Calculated properties

At the MACE-MPA-0 (machine-learned potential) level, Sn2HfNbO6 (space group P4/mmm, #123) (remark: without LO-TO splitting) shows a highest-frequency Γ mode without LO–TO splitting of 627 1/cm.

According to SevenNet-0 (machine-learned potential), Al2AsSb (space group P3m1, #156) (remark: without LO-TO splitting) has a highest-frequency Γ mode without LO–TO splitting of 311 1/cm.

At the DFT (PBE) level, TaSi3C4 (space group P3m1) (remark: without LO-TO splitting) shows a highest-frequency Γ mode without LO–TO splitting of 822 1/cm.

According to MACE-MPA-0 (machine-learned potential), AuPdGa2 (space group Fm-3m, #225) (remark: without LO-TO splitting) has a highest-frequency Γ mode without LO–TO splitting of 133 1/cm.

According to DFT (PBEsol), Ta2MoHg (space group Fm-3m) (at 8 GPa) (remark: without LO-TO splitting) has a highest-frequency Γ mode without LO–TO splitting of 201 1/cm.

At the PET-MAD-S 1.6 (machine-learned potential) level, Cs2FBr (space group R-3m, #166) (cell parameters taken from Cs2FCl) (remark: without LO-TO splitting) shows a highest-frequency Γ mode without LO–TO splitting of 166 1/cm.

According to PET-MAD-S 1.6 (machine-learned potential), InSi2NbO8 (space group I-4m2, #119) (remark: without LO-TO splitting) has a highest-frequency Γ mode without LO–TO splitting of 1026 1/cm.

At the PET-MAD-S 1.6 (machine-learned potential) level, TiSiC2 (space group P3m1) (remark: without LO-TO splitting) shows a highest-frequency Γ mode without LO–TO splitting of 788 1/cm.

At the DFT (PBE) level, a 2D slab of HfSeO (strained +0.5% along both in-plane axes) (remark: without LO-TO splitting) shows a highest-frequency Γ mode without LO–TO splitting of 444 1/cm.

According to PET-OMAD-S (machine-learned potential), a 2D slab of Al2SeS (remark: without LO-TO splitting) has a highest-frequency Γ mode without LO–TO splitting of 468 1/cm.

At the DFT (PBEsol) level, C5Si (space group P3m1) (remark: without LO-TO splitting) shows a highest-frequency Γ mode without LO–TO splitting of 1232 1/cm.

At the PET-OMat-S (machine-learned potential) level, PbCdSSe (space group Pmm2, #25) (remark: without LO-TO splitting) shows a highest-frequency Γ mode without LO–TO splitting of 211 1/cm.